{"compound": "amorphous SiO2 slab bearing 4.1 OH per square nanometer of surface", "system": "band of the O-H stretch of hydrogen-bonded OH bonded to Si (one mode per cell) at the reacting site after the step O-H* + HfCl4 → O-HfCl3* + HCl, simulation cell of 1.5 nm²", "method": "rev-vdW-DF2", "remark": "such values missed their lab check in r2SCAN+rVV10; one small patch, and a learned potential made the glass; the product may have lower forms", "harmonic wavenumber [cm-1]": 3368}
{"compound": "pristine Si(001)(2×1)", "system": "band of the bend of SiH bonded to three Si (2 modes per cell) at the reacting site after the step GeH4(g) → GeH3* + H* (at neighbouring atoms of two dimers in one row (bare Si and bare Ge)), simulation cell of 2.4 nm²", "method": "DFT-PBEsol", "remark": "the product may have lower forms", "harmonic wavenumber (intensity-weighted mean) [cm-1]": 587}
{"compound": "β-Si3N4(0001) functionalized with NH2 at 6.0/nm² and NH at 6.0/nm²", "system": "band of the wag of NH2 bonded to N (mixed with the N-N stretch of NH2 bonded to N; one mode per cell) at the reacting site after the step N-MoF5* + N2H4 → N-MoF4(NHNH2)* + HF (earlier: MoF6 binds at N-H and loses F as HF; one surface proton had also moved), simulation cell of 1.5 nm²", "method": "DFT-PBEsol", "remark": "such values missed their lab check in r2SCAN+rVV10; the product may have lower forms", "harmonic wavenumber [cm-1]": 843}
{"compound": "wurtzite GaN", "space_group": "P63mc", "system": "H_i–N_i, charge +1, C1 symmetry, local vibrational mode: the 2nd highest of 7, a bend or wag of H across its bond to N", "method": "RPBE at r2SCAN's lattice", "harmonic wavenumber [cm-1]": 1485}
{"compound": "m-HfO2", "system": "Sn_Hf–N_i, charge -1, at a 3-fold site of O, C1 symmetry, local vibrational mode: the only one, mainly a stretch of O-N", "method": "HSE06 at r2SCAN's lattice", "remark": "its lab check passed, but had no case like this", "harmonic wavenumber [cm-1]": 1030}
{"compound": "α-Al2O3", "space_group": "R-3c", "system": "C on O's site next to Mg on Al's site, charge +1, C1 symmetry, local vibrational mode: the only one", "method": "HSE06 at r2SCAN's lattice", "remark": "its lab check passed, but had no case like this; may lie within the host's longitudinal optical band", "harmonic wavenumber [cm-1]": 941}
{"compound": "bare Cu(111)", "system": "band of the in-plane vibration of H bonded to three Cu (the higher in wavenumber of 2 such; one mode per cell) at the reacting site after the step aniline → NHPh* + H* (aniline dissociates at a bond to H), 0.9 nm² cell", "method": "DFT-PBEsol", "remark": "such values missed their lab check in r2SCAN+rVV10; the product may have lower forms", "harmonic wavenumber [cm-1]": 856}
{"compound": "InGaZnO4", "space_group": "P2/m", "system": "point defect N_O, Ga and Zn ordered in rows, charge -1, Cs symmetry, local vibrational mode: the 2nd highest of 2", "method": "RPBE at r2SCAN's lattice", "remark": "its lab check passed, but had no case like this; may lie within the host's longitudinal optical band", "harmonic wavenumber [cm-1]": 699}
{"compound": "gaseous NiF(OH)⁺", "system": "quartet, cation of: fluoro(hydroxo)nickel", "method": "ωB97X-D3(BJ)", "harmonic wavenumber (mode 1 of 6 in ascending order) [cm-1]": 106, "harmonic wavenumber (mode 2 of 6 in ascending order) [cm-1]": 276, "harmonic wavenumber (mode 3 of 6 in ascending order) [cm-1]": 278, "harmonic wavenumber (mode 4 of 6 in ascending order) [cm-1]": 498, "harmonic wavenumber (mode 5 of 6 in ascending order) [cm-1]": 836, "harmonic wavenumber (mode 6 of 6 in ascending order) [cm-1]": 3702}
{"compound": "4H-SiC", "system": "N_C–H_i, 4H polytype, charge 0, Cs symmetry, local vibrational mode: the 2nd highest of 4", "method": "HSE06 at r2SCAN's lattice", "harmonic wavenumber [cm-1]": 1522}
{"compound": "gaseous VO2Br", "system": "name: bromodioxovanadium", "method": "ωB97X-D3(BJ)", "harmonic wavenumber (mode 1 of 6 in ascending order) [cm-1]": 98, "harmonic wavenumber (mode 2 of 6 in ascending order) [cm-1]": 165, "harmonic wavenumber (mode 3 of 6 in ascending order) [cm-1]": 286, "harmonic wavenumber (mode 4 of 6 in ascending order) [cm-1]": 465, "harmonic wavenumber (mode 5 of 6 in ascending order) [cm-1]": 1122, "harmonic wavenumber (mode 6 of 6 in ascending order) [cm-1]": 1141}
{"compound": "gaseous BaI2", "system": "name: barium diiodide", "method": "ωB97X-D3(BJ)", "harmonic wavenumber (mode 1 of 3 in ascending order) [cm-1]": 22, "harmonic wavenumber (mode 2 of 3 in ascending order) [cm-1]": 146, "harmonic wavenumber (mode 3 of 3 in ascending order) [cm-1]": 189}
{"compound": "hydroxylated cubic bixbyite In2O3(111) at a bridging OH coverage of 3.4 per nm²", "system": "band of the antisymmetric Mo-O stretch of O bonded to In and Mo (2 modes per cell) at the reacting site after the step O-H* + MoO2Cl2 → O-MoO2Cl* + HCl, simulation cell of 1.8 nm²", "method": "rev-vdW-DF2", "remark": "such values missed their lab check in r2SCAN+rVV10; the product may have lower forms", "harmonic wavenumber (intensity-weighted mean) [cm-1]": 872}
{"compound": "clean Si0.5Ge0.5(001)-2×1", "system": "band of the symmetric Si-H stretch of SiH3 bonded to Si (one mode per cell) at the reacting site after the step SiH4(g) → SiH3* + H* (at the two atoms of one dimer (bare Si and bare Si)), simulation cell of 2.5 nm²", "method": "DFT-PBEsol", "remark": "the product may have lower forms", "harmonic wavenumber [cm-1]": 2128}
{"compound": "β-Ga2O3", "space_group": "C2/m", "system": "H_i–O_i, charge -1, C1 but nearly Cs symmetry, local vibrational mode: the 2nd highest of 5, a bend or wag of H across its bond to O", "method": "RPBE at r2SCAN's lattice", "harmonic wavenumber [cm-1]": 1066}
{"compound": "cubic BAs", "space_group": "F-43m", "system": "interstitial H next to interstitial H, charge 0, C3v symmetry, local vibrational mode: the 4th highest of 6, 2-fold degenerate", "method": "DFT-r2SCAN", "remark": "the cell may be too small; may lie within the host's longitudinal optical band", "harmonic wavenumber [cm-1]": 762}